LAK predicts that an O vacancy in a stack of monoclinic HfO2(010) sandwiched between TiN(001) electrodes (in m-HfO2, 6.5 Å from the outermost atomic plane of the electrode at interface 1, coordinated by 3 Hf, 9.4×10¹³ cm⁻²) (remark: one site in one model; not checked against measurements) has an E_f at the electrode's E_F (O2 molecule reference) of 6.50 eV, a ΔE_scav for this O taking an inner N site of the electrode, with the N displaced towards or into the interface, negative if favorable of 6.76 eV, an energy change on transferring O from this site to a pre-existing N vacancy in the gate metal (negative if favorable) of 2.06 eV and a relocation energy of oxygen from this site to the nearest interface (negative if favorable) of -0.04 eV.
DFT-HSE06 predicts that La_Zr in the TiN(001)/m-ZrO2(010)/TiN(001) stack with 5.5 excess O per nm² (in m-ZrO2, 8.5 Å from the outermost atomic plane of the electrode at interface 1, coordinated by 7 O, 9.2×10¹³ cm⁻²) (remark: one site in one model; a hybrid's energy for a metal is a doubtful reference; not checked against measurements) has a defect formation energy at the Fermi energy of the electrode relative to double-hcp lanthanum and hcp zirconium of 1.21 eV.